Simulation summary

Pb3MgS4 [P4/mmm], +1% biaxial strain in the (001) plane; optB86b-vdW; hole mass (harmonic mean over directions): 0.138 m_e
CdCsFeH6Rb [P3m1]; rSCAN (remark: doubtful); hole mass (harmonic mean over directions): 7.371 m_e
C6H8FNSe2 [P41]; r²SCAN+D3(BJ) (remark: doubtful: the cell isn't fully relaxed); hole mass (harmonic mean over directions): 2.510 m_e
ordered Sr0.75Ca0.25S [P4/mmm]; r²SCAN; hole mass (harmonic mean over directions): 0.555 m_e; shear modulus (Hill average): 36.58 GPa; Young's modulus (Hill average): 89.58 GPa; elastic constant C11: 100.1 GPa; elastic constant C12: 42.46 GPa
Br4Na2Pb [C2/m]; GGA-PBEsol; hole mass (harmonic mean over directions): 0.702 m_e
Cd2Mn2SSe3 [P1], -1.2% strain applied along the [001] axis; HSE; hole mass (harmonic mean over directions): 0.612 m_e; largest spin moment on one atom: 4.485 μB
Pb4H6Cl10Si4 [P-1], at 3 GPa; LDA (remark: doubtful); hole mass (harmonic mean over directions): 0.777 m_e
anti-La2O3-type Mg3N2, +1.5% equibiaxial strain in (11-20); GGA-PBEsol; hole mass (harmonic mean over directions): 0.377 m_e; energy relative to the unstrained cell: 2.774 meV/atom; mean in-plane stress, positive in tension: 2.846 GPa
NaLiMgZrSe4 [P2/m], -1.5% uniaxial strain along [100]; SCAN; hole mass (harmonic mean over directions): 0.469 m_e
open-framework Si (Si24), +0.8% strain applied along the [001] axis; MS0; hole mass (harmonic mean over directions): 0.339 m_e; energy relative to the unstrained cell: 0.638 meV/atom; uniaxial stress, positive in tension: 1.195 GPa [measured: unstrained Si (Fd-3m): hole mass 0.49 m_e (300 K)]
AsBeNa [P4/nmm]; MS2; hole mass (harmonic mean over directions): 0.308 m_e
Lu2O5Se [Aem2]; r²SCAN+rVV10; hole mass (harmonic mean over directions): 1.932 m_e
Cl6MgNaSb [P312]; HLE17 (remark: doubtful); hole mass (harmonic mean over directions): 3.695 m_e
tetragonal CaTiO3 [I4/mcm], -0.75% uniaxial strain along [001]; GGA-PBEsol (remark: doubtful); hole mass (harmonic mean over directions): 1.957 m_e
Li3NaS2Se2Zr [Cmm2]; GGA-PBEsol (remark: doubtful); hole mass (harmonic mean over directions): 1.770 m_e
BiInO8V2 [I-4]; GGA-PBEsol; hole mass (harmonic mean over directions): 2.395 m_e